First-principles data

Q: What does HISS give for a substitutional Au impurity at the Cu site in alpha-CuI₂O₆ (1 in every 4 substituted)?
A: The theoretical gap between filled and empty levels is 3.101 eV, the net spin moment of the cell is 2 μB and the largest spin moment on one atom is 0.816 μB.

Q: What does HSE06 hybrid DFT give for a substitutional Na impurity at the Si site (site 2 of 2) in 4H-silicon carbide (1 in every 16 substituted)?
A: The theoretical gap between filled and empty levels is 0.000 eV.